C4H6Cl10Si4 (space group P-1), at 4 gigapascals; PET-OMAD-S+D3(BJ) (machine-learned potential); lowest zone-center optical phonon frequency (negative if imaginary) 79.18 cm^-1
InCs3F4 (space group R3m); SevenNet-l3i5 (machine-learned potential); lowest zone-center optical phonon frequency (negative if imaginary) 40.45 cm^-1